DFT results

TiN [Fm3̄m, No. 225], solute La atoms, element-rich limits at μi = μi(pure element) or where a vacancy formation energy reaches zero, other compounds neglected | optB86b-vdW on r²SCAN geometries (remark: the same calculation in r2SCAN missed its lab check) | activation energy for Ti-vacancy-mediated diffusion at equilibrium under Ti-rich conditions, referenced to the most stable site 5.77 eV | activation energy for Ti-vacancy-mediated diffusion at equilibrium under N-rich conditions, referenced to the most stable site 3.26 eV
TiC [Fm-3m], dissolved Fe, rich limits set by the pure elements or spontaneous vacancies, ignoring other compounds | optB86b-vdW on r²SCAN geometries (remark: the same calculation in r2SCAN missed its lab check; this route is in doubt) | activation energy for Ti-vacancy-mediated diffusion at equilibrium under Ti-rich conditions, referenced to the most stable site 10.58 eV | activation energy for C-vacancy-mediated diffusion at equilibrium under Ti-rich conditions, referenced to the most stable site 3.14 eV | activation energy for Ti-vacancy-mediated diffusion at equilibrium under C-rich conditions, referenced to the most stable site 9.72 eV | activation energy for C-vacancy-mediated diffusion at equilibrium under C-rich conditions, referenced to the most stable site 5.72 eV
TiB₂ [P6/mmm, No. 191], solute Hf atoms, element-rich limits at μi = μi(pure element) or where a vacancy formation energy reaches zero, other compounds neglected | r²SCAN (remark: this method missed its lab check; may not be converged with the cell's size; this route is in doubt) | activation energy for Ti-vacancy-mediated diffusion at equilibrium under Ti-rich conditions, referenced to the most stable site 11.80 eV | activation energy for Ti-vacancy-mediated diffusion at equilibrium under B-rich conditions, referenced to the most stable site 8.43 eV